Calculated properties

Task: estimate the rVV10 result for monoclinic InGaAl4Te6 (Cm).
Answer: calculated E_g 0.9 eV

Q: What does OFR2 give for tetragonal YZrO2 (P4/mmm)?
A: The electronic density of states near the Fermi level (within about 0.2 eV) is 0.436 states/eV per atom and the average Fermi velocity is 6.296 10⁵ m/s.

Q: What does PBEsol give for orthorhombic TaMoNiPt (Pmmm)?
A: The calculated E_g is 0.0 eV.

Q: What does r2SCAN+SOC give for orthorhombic BaCdSn (Cmcm)?
A: The electronic density of states near the Fermi level (within about 0.4 eV) is 0.275 states/eV per atom.